First-principles data

Li3O2 (R-3m) | PBEsol (remark: doubtful) | volume 14.0 A^3/atom
NaTlIn2Cl4 (#10) | PBEsol | volume 29.0 A^3/atom
Sn2CdS3 (Cmmm), Amm2 order | MACE-MPA-0 (machine-learned potential) | volume 23.7 A^3/atom
MgIn2SnO6 (P-3m1) | r²SCAN+D3(BJ) | volume 12.7 A^3/atom
Hf4C2AsS (#187), uniaxial [0001] strain of +1% | r2SCAN | volume 15.3 A^3/atom
Nb3TeI7 (P3m1) | SevenNet-l3i5+D3(BJ) (machine-learned potential) | volume 31.0 A^3/atom
MgLa3Ce3Sn (#115), ε_biax = +1% in the (110) plane | PBEsol | volume 28.8 A^3/atom
BaAl2Mn2O8 (P-3) | PBEsol | volume 15.6 A^3/atom
Mg3VIr4 (R-3m) | SevenNet-0 (machine-learned potential) | volume 14.8 A^3/atom
GaAl3N3Sb (#8) | HSE06 | volume 15.8 A^3/atom
TiCoCu (#107) | PBEsol | volume 12.3 A^3/atom
Si7C (#6), ε_biax = +1% in the (100) plane | GFN1-xTB (tight binding) | volume 19.2 A^3/atom
In4SiS3 (#47) | PBEsol (remark: doubtful: it relaxed to a cell whose proportions differ from the given one's by over 8%) | volume 21.4 A^3/atom
Y3PdNiCuGa3 (#174) | TM | volume 18.3 A^3/atom
ReWZr2S8 (#156) | r²SCAN+D3(BJ) | volume 20.1 A^3/atom
La2HfRh4Pb3 (#115) | r2SCAN | volume 22.7 A^3/atom